RPBE//rev-vdW-DF2 predicts that the reaction CH2C(C)C(CH3)CO* + O* → CHC(C)C(CH3)CO* + OH* on Ru(10-15) (remark: the barrier may be far too high, as the path may not begin at the reactant's lowest pose) has an activation barrier from the separately adsorbed reactants of 2.11 eV.